formula	space group	functional	resistivity times mean free path along worst axis [×10⁻¹⁶ Ω m²]	spin polarisation of current [%]
Ni<sub>13</sub>Ir<sub>3</sub>	#38	r²SCAN	10.8	14